DFT results

RPBE//r²SCAN+rVV10 predicts that the reaction C8H17S* → C8H16 + SH* at a full inhibitor layer of 1-octanethiol (bound by OctSH → C8H17S* + ½ H2; 5.9 per nm²) on clean Mo(110) (simulation cell cross-section 1.54 nm²) (remark: r2SCAN+rVV10 missed its lab check on layers' densities and losses) has a reaction energy (to the adsorbed products) of 1.44 eV, a reaction energy (to the separated products) of -0.88 eV and a desorption energy of the gaseous product of -2.32 eV.

r²SCAN+rVV10 predicts that the reaction HfCl4 → HfCl3* + Cl* at a full inhibitor layer of 1,3-diisopropylimidazol-2-ylidene (bound by IiPr → C9H15N2* + ½ H2; 1.9 per nm²) on clean Ru(0001) (simulation cell cross-section 1.57 nm²) (remark: not checked against measurements; the inhibitors move aside, over an unknown barrier) has a reaction energy (from the separated reactants to the adsorbed products) of -0.93 eV.

r²SCAN+rVV10 gives the reaction O-[C3H9Si]* + ZrCp(NMe2)3 → O-Zr(C5H5)(NMe2)2* + [C3H9Si]NMe2 (ZrCp(NMe2)3 = (cyclopentadienyl)tris(dimethylamido)zirconium) at a full inhibitor layer of (dimethylamino)trimethylsilane (bound by SiMe3(NMe2) + H* → SiC3H9* + C2H7N; 2.8 per nm²), less one molecule per cell, on a-SiO2 (4.1 OH/nm²) (simulation cell cross-section 1.45 nm²) (remark: not checked against measurements; one patch of a glass that a learned potential made; the slab has a lower form) a reaction energy (from the separated reactants to the separated products) of 0.11 eV.

optB88-vdW//r²SCAN+rVV10 gives the reaction [C7H5O2]* + MoO2Cl2 → Cl* + [C7H5O2]MoO2Cl at a full inhibitor layer of benzoic acid (bound by PhCOOH + NH2* → C7H5O2* + NH3; 4.3 per nm²), less one molecule per cell, on amorphous Si3N4 with 4.3 NH2 and 4.3 NH per nm² (1.16 nm² cell) (remark: not checked against measurements; its edge-sharing tetrahedra may be unusually reactive; one patch of a glass that a learned potential made; the slab has a lower form) a reaction energy (from the separated reactants to the adsorbed products) of -0.02 eV.

RPBE//r²SCAN+rVV10 gives the reaction C12H28NSi* → CH2* + C11H26NSi* at a full inhibitor layer of (dimethylamino)dimethyl(octyl)silane (bound by SiMe2(nOct)(NMe2) → SiC12H28N* + ½ H2; 1.3 per nm²) on bare Cu(111) (1.48 nm² cell) (remark: r2SCAN+rVV10 missed its lab check on layers' densities and losses; counts from a higher form of the layer; the products may lie far above their lowest places) a reaction energy (to the adsorbed products) of 1.02 eV.

rev-vdW-DF2//r²SCAN+rVV10 gives the reaction [C4H9S]* + HfCpCl3 → Cl* + [C4H9S]Hf(C5H5)Cl2 (HfCpCl3 = trichloro(cyclopentadienyl)hafnium) at a full inhibitor layer of butanethiol (bound by BuSH + OH* → C4H9S* + H2O; 3.3 per nm²) on a-HfO2 (6.7 OH/nm²) (simulation cell cross-section 1.19 nm²) (remark: not checked against measurements; in the adsorbed product the ligand only bridges to the surface; one patch of a glass that a learned potential made) a reaction energy (from the separated reactants to the adsorbed products) of -0.33 eV.

rev-vdW-DF2//r²SCAN+rVV10 predicts that the reaction MoO2(acac)2 → MoO2(acac)* + acac* (MoO2(acac)2 = bis(acetylacetonato)dioxomolybdenum) on clean TiN(100) (simulation cell cross-section 1.78 nm²) (remark: not checked against measurements) has a reaction energy (from the separated reactants to the adsorbed products) of -4.13 eV.

rev-vdW-DF2//r²SCAN+rVV10 predicts that the reaction [C6H6N]* + GaCl3 → Cl* + [C6H6N]GaCl2 at a full inhibitor layer of aniline (bound by aniline + OH* → C6H6N* + H2O; 4.5 per nm²), less one molecule per cell, on amorphous Al2O3 with 7.2 OH per nm² (1.11 nm² cell) (remark: not checked against measurements; one patch of a glass that a learned potential made; the slab has a lower form) has a reaction energy (from the separated reactants to the separated products) of 0.23 eV.

optB88-vdW//r²SCAN+rVV10 predicts that the reaction [C2H6N]* + HfCl4 → Cl* + [C2H6N]HfCl3* at a full inhibitor layer of (dimethylamino)trimethylsilane (bound by SiMe3(NMe2) → SiC3H9* + C2H6N*; 1.2 per nm²) on W(110) with a (2×1) overlayer of 0.5 ML O in threefold hollow sites (simulation cell cross-section 1.70 nm²) (remark: not checked against measurements; other bonds change too) has a reaction energy (from the separated reactants to the adsorbed products) of -1.80 eV and a reaction energy (from the separated reactants to the separated products) of 0.31 eV.

rev-vdW-DF2//r²SCAN+rVV10 predicts that the reaction Mo(MeCp)(CO)2(NO) → Mo(MeCp)(CO)(NO)* + CO (Mo(MeCp)(CO)2(NO) = dicarbonyl(methylcyclopentadienyl)(nitrosyl)molybdenum) on amorphous MoO3 with an OH density of 4.1 nm⁻², as a model of native Mo oxide (simulation cell cross-section 1.46 nm²) (remark: not checked against measurements; one patch of a glass that a learned potential made; other bonds change too) has a reaction energy (from the separated reactants to the separated products) of 0.31 eV.

HSE06-D3(BJ)//r²SCAN+rVV10 predicts that the reaction Ru(CO)3(C4H5)* + H2 → Ru(CO)2(C4H5)(H2)* + CO on wurtzite CoO(0001) with 5.7 bridging OH per nm² (a model of cobalt's native oxide), carrying the product of Ru(tmm)(CO)3 → C7H5O3Ru* + H* (by C-H scission, and then H2O leaves to the gas, taking the surface's OH with it) (simulation cell cross-section 1.40 nm²) (remark: not checked against measurements; the precursor's own reaction is doubtful) has a reaction energy (from the separated reactants to the adsorbed products) of 2.07 eV, a reaction energy (from the separated reactants to the separated products) of 2.06 eV and a desorption energy of the gaseous product of -0.01 eV.

optB88-vdW//r²SCAN+rVV10 predicts that the reaction Cl* + PH2(tBu) → PH(tBu)* + HCl (PH2(tBu) = (tert-butyl)phosphine) on 2×1 reconstruction of the Si0.5Ge0.5 (100) surface terminated with one chlorine per dimerized atom (simulation cell cross-section 1.22 nm²) (remark: not checked against measurements; one random arrangement of the alloy) has a reaction energy (from the separated reactants to the separated products) of 0.01 eV.

optB88-vdW//r²SCAN+rVV10 gives the reaction Si-H* + MoOCl4 → Si-Cl* + MoHOCl3 on Si(110) at 1 ML H coverage (one H on every top-layer Si) (simulation cell cross-section 1.25 nm²) (remark: not checked against measurements; the gaseous product is hardly bound there) a reaction energy (from the separated reactants to the adsorbed products) of -0.20 eV.

rev-vdW-DF2//r²SCAN+rVV10 gives the reaction Ru(EtCp)2 → Ru(EtCp)* + EtCp* (Ru(EtCp)2 = bis(ethylcyclopentadienyl)ruthenium) at a full inhibitor layer of aniline (bound by aniline → C6H6N* + H*; 2.7 per nm²), less one molecule per cell, on pristine NiSi(010) in the Pnma setting, where b is the smallest lattice parameter (simulation cell cross-section 1.13 nm²) (remark: not checked against measurements; the slab has a lower form) a reaction energy (from the separated reactants to the adsorbed products) of -1.36 eV.

r²SCAN+rVV10 gives the reaction PH2(tBu) → PH(tBu)* + H* (PH2(tBu) = (tert-butyl)phosphine) on clean germanium (100) surface with p(2×2) ordering of buckled dimers (simulation cell cross-section 1.28 nm²) (remark: not checked against measurements) a reaction energy (from the separated reactants to the adsorbed products) of -1.77 eV.

r²SCAN+rVV10 predicts that the reaction N-H* + RuCp2 → N-Ru(C5H5)* + CpH (RuCp2 = bis(cyclopentadienyl)ruthenium) on amorphous Si2N2O surface model with NH2, OH and NH groups at respective areal densities of 1.7, 3.4 and 3.4 nm⁻² (simulation cell cross-section 1.18 nm²) (remark: not checked against measurements; its edge-sharing tetrahedra may be unusually reactive; one patch of a glass that a learned potential made; the slab has a lower form) has a reaction energy (from the separated reactants to the adsorbed products) of 0.89 eV, a reaction energy (from the separated reactants to the separated products) of 2.68 eV and a desorption energy of the gaseous product of 1.79 eV.

HSE06-D3(BJ)//r²SCAN+rVV10 predicts that the reaction Ru(acac)2(CO)2 → Ru(acac)(CO)2* + acac* (Ru(acac)2(CO)2 = bis(acetylacetonato)dicarbonylruthenium) on hydroxylated monoclinic ZrO2(-111), with 4.5 bridging OH per nm² (1.33 nm² cell) (remark: not checked against measurements) has a reaction energy (from the separated reactants to the adsorbed products, with the surface annealed) of -2.48 eV.